Calculated properties

| crystal | symmetry | case | functional | theoretical band gap [eV] | lab value |
|---|---|---|---|---|---|
| Th$_{2}$NSbO | - | (100)-oriented film, about 10 Å thick, with hafnium in place of the outermost thorium | HSE | 0.00 | - |
| (100) Cs$_{2}$TeCl$_{4}$Br$_{2}$ surface | No. 139 | t$_{film}$ = 15.1 Å | HSE | 3.21 | - |
| (110) PdRuP surface | No. 216 | t$_{film}$ = 9.8 Å | r²SCAN | 0.00 | - |
| (100) AlMg$_{2}$NaSe$_{4}$ surface | No. 121 | t$_{film}$ = 12.6 Å | HSE | 2.53 | - |
| ZrTaCSn | No. 164 | - | HSE12s | 0.00 | - |
| BaMg2Bi2 | I4/mmm | (101) surface, 13.2 Å film | HISS | 1.23 | - |
| (010) Pd$_{5}$Te surface | No. 12 | t$_{film}$ = 4.0 Å | HSE | 0.00 | bulk Pd5Te (phase not stated): band gap 0 eV (a metal, no gap) |
| (11$\bar{2}$0) GaPtCa surface | No. 187 | t$_{film}$ = 4.3 Å | r²SCAN+SOC | 0.00 | - |
| ScCuSnS3 | Cmc21 | (110) surface, 7.2 Å film | HSE | 2.12 | - |
| (11$\bar{2}$0) InAuZr surface | No. 186 | t$_{film}$ = 6.9 Å | GGA-PBEsol | 0.00 | - |
| In3Ga3N3PAs2 | P1 | - | HSE | 0.00 | - |
| ZrAgAl | Cmcm | (110) surface, 9.1 Å film | rev-vdW-DF2 | 0.00 | - |
| (11$\bar{2}$0) Bi$_{2}$ZnO$_{6}$ surface | No. 162 | t$_{film}$ = 10.9 Å | HSE | 1.99 | bulk Bi2ZnO6 (P42/mnm): optical gap 1.53 eV (diffuse reflectance) |
| (010) RuNb$_{3}$Ta$_{2}$ surface | No. 65 | t$_{film}$ = 13.6 Å | BEEF-vdW | 0.00 | - |
| orthorhombic KLiCu₂Cl₄(001) surface | I222, no. 23 | slab thickness = 16.0 Å | HISS | 4.53 | - |
| MgBaGe | No. 63 | - | GGA-PBEsol | 0.00 | - |
| MgZrZn2 | - | (110) film, about 9 Å thick, with Ag for the outermost Mg | HSE | 0.00 | - |
| TeAsI | No. 11 | nanosheet, layer count 4 | HSE06+D3 | 1.39 | - |
| (100) AlGa$_{2}$In$_{2}$Sb$_{5}$ surface | No. 119 | t$_{film}$ = 8.9 Å | HSE12s | 1.15 | - |
| Pt$_{5}$Mg$_{2}$P$_{2}$ | No. 123 | - | LAK | 0.00 | - |
| (11$\bar{2}$0) NiPtHf$_{2}$Si$_{2}$ surface | No. 160 | t$_{film}$ = 10.4 Å | HSE | 0.29 | - |
| GaCu$_{3}$Ti$_{2}$ | No. 10 | - | HSE | 0.00 | - |
| (100) PtHf$_{2}$Si$_{2}$ surface | No. 127 | t$_{film}$ = 9.5 Å | HSE | 0.00 | - |
| (001) SrPS$_{4}$ surface | No. 2 | t$_{film}$ = 14.9 Å | HSE | 3.64 | - |